DFT results

According to PET-OMAD-S (machine-learned potential), the (11-20) surface plane of Cd2 Hg1 S2 Te1 (space group P3m1) (d_slab = 6.4 Å) has a surface energy of 0.28 J/m². According to PBEsol, the (010) surface plane of Al2 As1 Ga1 Sb2 (space group Imm2) (d_slab = 19.1 Å) has a surface energy of 0.66 J/m². At the PBE level, the (110) surface plane of Co1 Fe1 Ni2 (space group Pmm2) (d_slab = 8.1 Å) shows a surface energy of 1.98 J/m². According to LDA, the (11-20) surface of wurtzite BeSe (space group P63mc) (11.0 Å film) (remark: doubtful: it includes the strain energy of another functional's geometry) has a surface energy of 0.66 J/m². According to MACE-MPA-0 (machine-learned potential), the (001) surface plane of pyrite-type PdAs2 (d_slab = 9.0 Å) has a surface energy of 0.67 J/m². According to rigid-ion Morse (force field), the (010) surface plane of Ge1 O4 Zr1 (space group Cmmm) (d_slab = 6.8 Å) has a surface energy of 2.03 J/m². According to PW91, the (010) surface plane of C6 Hf5 Nb1 (space group C2/m) (d_slab = 9.8 Å) (remark: doubtful: it includes the strain energy of another functional's geometry) has a surface energy of 3.57 J/m². At the r2SCAN level, the (10-10) surface plane of Al3 Co1 Ni2 (space group P-3m1) (d_slab = 3.5 Å) (remark: doubtful: it includes the strain energy of another functional's geometry) shows a surface energy of 2.30 J/m². According to PET-OMat-S (machine-learned potential), the (110) surface plane of Fe2 Pd1 Pt1 (space group P4/mmm) (d_slab = 3.8 Å) has a surface energy of 1.96 J/m². At the PBE level, the (100) surface of TaW2 (space group Fmmm) (6.4 Å film) (remark: doubtful: it includes the strain energy of another functional's geometry) shows a surface energy of 3.85 J/m². At the LDA level, the (100) surface of TaNbN (space group P4/nmm) (4.7 Å film) (remark: doubtful: it includes the strain energy of another functional's geometry) shows a surface energy of 3.07 J/m². According to PBE, the (010) surface plane of Li1 Mg2 Sn1 (space group Cm) (d_slab = 5.0 Å) (remark: doubtful: it includes the strain energy of another functional's geometry) has a surface energy of 0.55 J/m².